Calculated properties

formula; system; functional; remark; harmonic wavenumber [cm-1]
Si(100)-(2×1):H,OH (one of each per dimer, OH at the same end of every dimer in a row); band of the O-H stretch of OH bonded to Si (one mode per cell) at the reacting site after the step O-H* + HfCl4 → O-HfCl3* + HCl, 1.2 nm² cell; DFT-PBEsol; the product may have lower forms; 3688